Computed values

formula & symmetry & case & method & result \\
\hline
YScInN3 & I4mm & - & SCAN & volume 13.0 Å³ per atom \\
Ga₆AsSb₅ & Cm & +1% biaxial strain in the (001) plane, other dimensions held & r2SCAN meta-GGA & energy relative to the unstrained cell 2.168 meV/atom; mean in-plane stress, positive in tension 1.301 GPa \\
HfZrTi2Si2Ge2 & Pm & - & GGA-PBE & volume 16.8 Å³ per atom \\
nickel cobalt boride Ni₃CoB₄ & Pm & - & GGA-PBEsol & mean distance from the Ni site to its 7 nearest neighbours 2.133 Å \\